Computed values

* VGaRb4F12 in P-3m1: GGA-PBEsol (remark: without LO-TO splitting) highest optical phonon frequency at Γ 687 cm^-1
* ZnMg3S3Se in Pmm2, -3% biaxial strain in the (001) plane, other dimensions held: WC theoretical direct gap Eg,dir 2.787 eV
* Zr2SnBaO6 in I-42m: DFT-LDA (remark: doubtful) electron effective mass 0.54 mₑ
* Al4TeSe2S in P3m1: HSE06@PBE theoretical bandgap 1.30 eV